[GGA-PBEsol] Ga2S3 (digallium trisulfide) [I41md], +1% uniaxial deformation along [001]: effective mass of electrons = 0.27 m_e
[PET-OMAD-S (machine-learned potential)] Hf3Ga3Al2 [Pmmm]: Hill shear modulus = 61.30 GPa, Young's modulus (Voigt–Reuss–Hill average) = 153.8 GPa, Poisson's ratio (Voigt–Reuss–Hill average) = 0.255, polycrystalline longitudinal sound velocity = 4.422 km s⁻¹, S-wave velocity of the polycrystalline material = 2.537 km s⁻¹, Debye temperature (elastic) = 323.7 K
[HSE06+D3(BJ)] VS2 (vanadium(IV) sulfide) [R3m], at p = 0.5 GPa: net magnetic moment μ = 0.3 μ_B/atom
[optPBE-vdW] LaCuGe [P-6m2]: atomic volume = 22 A^3/atom